DFT results

HSE06 on r2SCAN+rVV10 geometries run on 4-layer stack of BN in Ab Ba Ac Ca stacking, registry given bottom first, anions in caps (remark: not checked against measurements) finished: ΔV (electrostatic potential averaged over atomic sites, layer 2 − layer 1, counted from the bottom) = 24.0 mV, ΔV (electrostatic potential averaged over atomic sites, layer 3 − layer 2, counted from the bottom) = 113.2 mV, ΔV (electrostatic potential averaged over atomic sites, layer 4 − layer 3, counted from the bottom) = -18.9 mV